| Formula | Space group | Functional | Remark | ΔH$_{mix}$ relative to SrCaCo$_{4}$Ga$_{4}$ (F222) and SrCaCo$_{4}$B$_{4}$ (F222) [meV per atom] |
|---|---|---|---|---|
| B$_{3}$CaCo$_{4}$GaSr | C2 | hybrid DFT (HSE06) | doubtful: it includes the strain energy of another functional's geometry | 69.39 |